Calculated properties

the reaction Ir(hfac)(CO)2* → Ir(hfac)(CO)* + CO* on Ir(111) precovered with 7.4 Si per nm², 1.61 nm² cell, hfac: hexafluoroacetylacetonate | RPBE//rev-vdW-DF2 (remark: the barrier may be too high, as the path starts above the reactants' lowest state; it binds differently on the clean surface) | energy of the transition state less that on the clean surface, both relative to the gas 0.09 eV
reaction Rh(acac)(cod)* → Rh(cod)* + acac* on Rh(111) precovered with 15.9 Zn per nm², 1.57 nm² cell, acac: acetylacetonate, cod: 1,5-cyclooctadiene | optB88-vdW//rev-vdW-DF2 (remark: the same calculation in rev-vdW-DF2 missed its lab check on clean surfaces' barriers; it binds differently on the clean surface; the clean surface's value is doubtful) | energy of the transition state less that on the clean surface, both relative to the gas 1.57 eV